Calculated properties

| Crystal | Symmetry | System | Functional | Remark | Result |
|---|---|---|---|---|---|
| CaGa2O4 | Pna21 | Cl on O's site, site 4a at 0.09 0.13 0.52, in the growth that favours it most | r2SCAN with HSE06 band edges | - | formation energy with Fermi level in mid gap 0.35 eV |
| IrPtCa2O6 | C2/m | - | DFT-r2SCAN | - | quadrupole coupling size (Ir) 384 MHz; highest NQR line (Ir) 216 MHz |
| As2Se2S | R3m | p-type carriers | r2SCAN with spin–orbit coupling | The undoped crystal's own electrons and holes change the coefficient by 10 μV/K or more up to 10¹⁸ per cm³ at 600 K and up to 10¹⁹ at 900 K, and the second set's often at heavier doping and lower temperature too. Those values hang on the gap, and on giving electrons and holes the same relaxation time. r2SCAN usually makes a gap too narrow. HSE06 gives these bands a gap of 0.97 eV | Seebeck coefficient at 900 K (doping 1e+18 per cm³) 8 μV/K |
| C13H8BrN3O | P-1 | - | r2SCAN+rVV10 shifted to the HSE06 gap | - | Abbe number 12 |
| Y5S4 | R-3m | - | DFT-r2SCAN | - | bulk over shear modulus 2.38; longitudinal sound speed 5.32 km/s; transverse sound speed 2.76 km/s; mean sound speed 3.09 km/s |
| ScMn2Sr3O9 | P-3m1 | - | DFT-r2SCAN | - | Curie Weiss temperature -67 K |
| Ba2P7Cl | P21/m | - | HSE06 with spin–orbit coupling | - | undoped carriers of each sign (900 K) 4e+14 per cm³ |
| IrBa3N3 | P6_3/m | - | DFT-r2SCAN | - | quadrupole coupling size (Ir) 71.1 MHz; highest NQR line (Ir) 35.5 MHz |
| CrON | C2/m | - | DFT-r2SCAN | - | electron mass (at 18° from a) 2.3 m_e; electron mass (along b) 2.4 m_e; electron mass (at 18° from the normal to the ab plane) 6.6 m_e |
| FeLiF3 | P2_1/m | - | r2SCAN+U | - | Curie Weiss temperature 4.0 K; fastest magnon speed 0.31 km/s; slowest magnon speed 0.06 km/s |
| Rh2O3(II)-type indium oxide | - | N dopant on an O site, 8d (0.15, 0.39, 0.4), at the defect's most favourable chemical potentials | r2SCAN with HSE06 band edges | - | formation energy with Fermi level at valence band top (charge 0) 2.92 eV; formation energy with Fermi level at valence band top (charge -1) 5.03 eV |
| Zn(HSeO3)2·2H2O | P21/c | - | r2SCAN+rVV10 and r2SCAN | - | electron polaron mass 7.9 m_e |
| 8H-silicon carbide | - | neutral Si-site vacancy, 2b site (1/3, 2/3, 0.75), Si-rich conditions | DFT-r2SCAN | - | unrelaxed formation energy 8.36 eV; change of net moment 0.0 μB |
| PuNi4Cd | F-43m | - | DFT-r2SCAN | - | mean Bader charge (Pu) 1.26 e; mean Bader charge (Ni) -0.35 e; mean Bader charge (Cd) 0.13 e |
| FeLaC | Fmmm | - | r2SCAN with spin–orbit coupling | - | orbital moments (spins along c, Fe) 0.014 μB |
| SnCa3Te4 | P4/mmm | - | r2SCAN with spin–orbit coupling | The undoped crystal's own electrons and holes change the coefficient by 10 μV/K or more up to 10¹⁸ per cm³ at 900 K, and the second set's often at heavier doping and lower temperature too. Those values hang on the gap, and on giving electrons and holes the same relaxation time. r2SCAN usually makes a gap too narrow. HSE06 gives these bands a gap of 0.86 eV | undoped carriers of each sign (300 K) 2e+13 per cm³ |
| hexagonal ZnS(0001)A [4H polytype] with an As(0001) overlayer | - | - | r2SCAN+rVV10 | - | shortest distance across 2.67 Å; interface dipole -0.48 eV |
| BaGa2O4 (barium gallate) | Cc | - | DFT-r2SCAN | - | rms displacement at 298 K (O, a) 0.112 Å; rms displacement at 298 K (O, b) 0.106 Å; rms displacement at 298 K (O, c) 0.099 Å |
| Al17O21N3 | P1 | C dopant on an O site, on the 1a site, fractional coordinates 0.15, 0.9, 0.17 | r2SCAN with HSE06 band edges | further charges may be stable | transition level above valence band (+2/+1) 0.98 eV; transition level below conduction band (+2/+1) 4.89 eV; transition level above valence band (+1/0) 1.91 eV; transition level below conduction band (+1/0) 3.96 eV; transition level above valence band (0/-1) 2.05 eV; transition level below conduction band (0/-1) 3.82 eV |
| MnZr6Br12 | R-3 | - | r2SCAN+rVV10 | - | volume 27.6 Å³/atom |
| ordered GeTe0.25Se0.75 | R3m | - | r2SCAN+rVV10 | - | rms displacement along one axis at 298 K (Ge) 0.119 Å; rms displacement along one axis at 298 K (Te) 0.098 Å; rms displacement along one axis at 298 K (Se) 0.118 Å |
| SnCdAg2S4 | Pmn2_1 | - | GW (G0W0 from r2SCAN) | - | calculated band gap 1.63 eV |
| ZnAu2PdBa8 | P2/m | - | DFT-r2SCAN | - | field gradient's asymmetry (Pd) 0.44; field gradient Vzz (Au) 1.96 ×10²¹ V/m²; field gradient's asymmetry (Au) 0.79 |
| HfSe3/BiOBr van der Waals heterostructure | - | - | r2SCAN+rVV10 with HSE06 band edges | this method failed a lab check: barrier for holes | hole barrier from the lower sheet into the upper -2.234 eV |
| a-Ge–Sb–Se–S (12 at.% Ge, 11 at.% Sb, 51.6 at.% Se and 25.4 at.% S) | - | - | a learned potential | - | mean coordination 2.361 |
| AuYBaS3 | Cmcm | - | DFT-r2SCAN | - | field gradient's asymmetry (Ba) 0.16 |
| VCo2Ga3 | P4/mmm | - | DFT-r2SCAN | The state that began with all its spins parallel has moments of quite other sizes and reversed spins on V, and lies 45 meV per spin above this order in r2SCAN, which is far less than spins in those directions do in the model. So its spins don't follow the model, and none of these values can be relied on | fastest magnon speed 190 km/s |
| Mn2LiNa3O6 | C2/m | - | r2SCAN with spin–orbit coupling | - | orbital moments (spins along [0.30 0 1], Mn) -0.014 μB; orbital moments (spins along b, Mn) -0.013 μB |
| Pt4NiCo3 | I4/mmm | - | DFT-r2SCAN | - | field gradient Vzz (Pt) 8.55 ×10²¹ V/m²; field gradient's asymmetry (Pt) 0.17 |
| alpha-quartz GeO2 | P3121 | Y on Ge's site next to Y on Ge's site | DFT-r2SCAN | Y_Ge can rearrange into a lower defect | binding energy (positive if they attract) (Y_Ge(0) + Y_Ge(0) → Y_Ge–Y_Ge(0)) 2.43 eV |
| IrRh2Co | I4/mmm | 193Ir Mössbauer spectrum | DFT-r2SCAN | - | quadrupole splitting (Ir) -0.51 mm/s; field gradient Vzz (Ir) -3.24 ×10²¹ V/m²; field gradient's asymmetry (Ir) 0.27 |
| La3Ca2N4 | C2/m | - | DFT-r2SCAN | - | energy above hull 19 meV/atom; cohesive energy 5.20 eV/atom; density 5.12 g/cm³ |